Calculated properties

Q: What does WC give for a thin film exposing the (110) face of Mg₃RhCu₂ (ca. 9 Å thick, outermost magnesium exchanged for silver)?
A: The vacuum work function is 4.66 eV.

Task: estimate the r2SCAN result for HfTi₂Al₄ (space group I4/mmm, #139).
Answer: electronic DOS in a window of about ±0.2 eV centered on the Fermi energy 0.666 states/eV per atom

Q: What does PBEsol give for Zn_Ta in Ta₂GaC MAX phase (substituted fraction x = 1/16)?
A: The electronic DOS in a window of about ±0.4 eV centered on the Fermi energy is 0.329 states/eV per atom.

Q: What does HSE06 give for the (100) face of YSc₂Sb₃ (space group I4/mmm, #139) (8.4-Å-thick slab)?
A: The vacuum work function is 4.07 eV.

Task: estimate the sX-LDA result for the (10-10) face of Rb₂NaP (space group P6₃/mmc, #194) (4.6-Å-thick slab).
Answer: calculated bandgap 0.00 eV

Task: estimate the PBEsol result for the (101) surface of Zr2TiGa2 (space group P4/mbm) (6.6 Å film).
Answer: magnetic moment per atom 0.03 Bohr magnetons per atom

Task: estimate the r2SCAN+rVV10 result for Mg_Te (6-fold site) in Te₄O₉ (space group R-3, #148) (substituted fraction x = 1/8).
Answer: substitutional energy 2.60 eV

Task: estimate the r2SCAN+D3(BJ)-ATM result for Cs_Ba in barium titanium oxide (space group P2₁/m, #11) (substituted fraction x = 1/6).
Answer: substitutional energy 5.04 eV

Q: What does r2SCAN give for the (010) face of Ca₃Sc₂HfAs₆ (space group C2/m, #12) (17.7-Å-thick slab)?
A: The average distance from each atom to its closest neighbor is 2.721 Å, the slab thickness between the outermost nuclei is 16.57 Å and the shortest interatomic distance is 2.569 Å.

Q: What does HSE06 give for V_Zr (q = 0) (site 2 of 3) in Zr₅TiN₆ (space group C2/m, #12) (36-atom simulation cell, with respect to the elemental phases) (remark: doubtful: it includes the strain energy of another functional's geometry)?
A: The formation enthalpy is 2.58 eV.

Q: What does r2SCAN give for Ti2Cu (space group Fmmm)?
A: The lattice parameter along the a axis is 4.133 Å, the b lattice parameter is 4.135 Å, the lattice parameter c is 10.70 Å, the volumetric mass density is 5.783 g/cc, the average distance from each atom to its closest neighbor is 2.693 Å and the Cu–neighbour distance averaged over the 12 closest atoms is 2.770 Å.

Q: What does PET-OMat-S (machine-learned potential) give for Zn_Ni (site 4 of 4) in RhCoNi₄Al₆ (space group Pmm2, #25) (substituted fraction x = 1/8)?
A: The substitutional energy is 1.40 eV.

Q: What does PBEsol give for Cᵢ (q = 0) in Ta₂MoAlN₂ (space group P4/nmm, #129) (48 atoms/cell)?
A: The electronic DOS in a window of about ±0.4 eV centered on the Fermi energy is 0.335 states/eV per atom.

Q: What does PBEsol give for V₅WRu₄ (space group P4/mmm, #123)?
A: The B0 is 272 GPa.

Task: estimate the PBEsol result for SrHfCu₄Al₂ (space group P-6m2, #187).
Answer: electronic DOS in a window of about ±0.4 eV centered on the Fermi energy 0.467 states/eV per atom

Task: estimate the HSE06 result for a neutral W-on-In antisite in Ti2WIn (space group P4/mmm) (32-atom cell).
Answer: electronic DOS in a window of about ±0.4 eV centered on the Fermi energy 0.481 states/eV per atom